Computed values

1. O vacancy near the amorphous SiO$_2$/amorphous InGaZnO$_4$ interface (model 2), 4.4 Å deep in the a-SiO$_2$ layer measured from interface 1, bonded to 2 Si: HSE06 (remark: one site in one model; a nearby site is lower; a lower state of another sort isn't counted; not converged with the cell's size; this method missed its lab check) (+2/0) charge transition level above the a-InGaZnO$_4$ VBM 1.91 eV, E$_c$ − E(+2/0), amorphous InGaZnO$_4$ 0.71 eV, (+2/0) charge transition level above the a-SiO$_2$ VBM 3.15 eV, E$_c$ − E(+2/0), amorphous SiO$_2$ 4.32 eV
2. near-interface oxygen vacancy in a-Al$_2$O$_3$/a-InGaZnO$_4$, 0.2 Å into the a-InGaZnO$_4$ from interface 1: TASK (remark: one site in one model; a metastable level in HSE06; the glass itself may hold the carrier; a lower structure may be missing; the same calculation in HSE06 missed its lab check) (+2/+1) charge transition level above the a-InGaZnO$_4$ VBM 2.22 eV
3. O_i near the a-HfO$_2$/a-InGaZnO$_4$ interface, at a depth of 3.9 Å in amorphous HfO$_2$ from interface 1, bonded to 3 Hf + 1 O for q = +2 and to 3 Hf for q = -2: TASK (remark: one site in one model; a metastable level in HSE06; includes a wider rearrangement of the stack; the defect moves or rebonds away from this site; not converged with the cell's size; its depth differs with its charge; the same calculation in HSE06 missed its lab check) (-1/-2) charge transition level above the a-InGaZnO$_4$ VBM 1.10 eV